ScZrBi, (001) film, about 8 Å thick (on the ordered crystal's own axes) by HSE06 hybrid DFT -> calculated energy gap 0.00 eV
orthorhombic GeNi5(110) surface (Cmme), d_slab = 6.0 Å by HSE06 hybrid DFT -> calculated energy gap 0.00 eV
tetragonal Cs2H4Pd (P4_2/mnm) by DD-PBE0 -> calculated energy gap 5.62 eV
MgNi2Si2, thin (100)-oriented layer, approximately 11 Å thick, indexed in the ordered unit cell, with In on the outermost Mg sites by HSE06 hybrid DFT -> calculated energy gap 0.00 eV
monoclinic Al2Ni5Pd6Pt3 (C2) by HSEsol -> calculated energy gap 0.00 eV
tetragonal CaLaSe2 (I4_1/amd) by r2SCAN+SOC -> calculated energy gap 0.00 eV
rhombohedral F2TlV(11-20) surface (R-3m), d_slab = 9.8 Å by r2SCAN+D3(BJ)-ATM -> calculated energy gap 0.00 eV
Ti2Rh (Cmcm) by HSE06 hybrid DFT -> calculated energy gap 0.00 eV [measured: Ti2Rh (phase not stated): band gap = 0 eV (a metal, no gap)]